Simulation summary

## bond scission of adsorbed Cu(C₂H₅) that gives Cu(C₂H₄)* and H* on copper (111)
harmonic transition-state theory on RPBE//rev-vdW-DF2 results
remark: the barrier may be too low, as DFT didn't follow the whole path
log10 of the forward rate constant in s⁻¹ (200 °C): 3.8
log10 of the forward rate constant in s⁻¹ (300 °C): 5.3
log10 of the forward rate constant in s⁻¹ (400 °C): 6.4
log10 of the backward rate constant in s⁻¹ (300 °C, per site at unit coverages): 4.0

## gas-phase dissociation SiH2(OMe) → SiH(OMe) + H
CCSD(T)//ωB97X-D3(BJ) results
remark: not checked against measurements
bond dissociation energy at 0 K: 2.29 eV